Calculations on HfZr2VN4 (C2, monoclinic) (spins ferromagnetic) with HISS yield a magnetic moment of 0.3 μB per atom.
Calculations on NiPdCu4Zn6 (I4/mmm, tetragonal) with DFT-PBEsol yield a density of states within about 0.4 eV of the Fermi level of 0.326 states/eV per atom.
Calculations on WV2Ge2Si4 (C2/m, monoclinic) with MS-B86bl (remark: doubtful: it includes the strain energy of another functional's geometry) yield a formation energy of -0.3 eV per atom.
With DFT-PBEsol, we obtain for MgBeZn4S6 (Cm, monoclinic) (-1% uniaxial strain along [100]) an electron effective mass of 0.22 electron masses.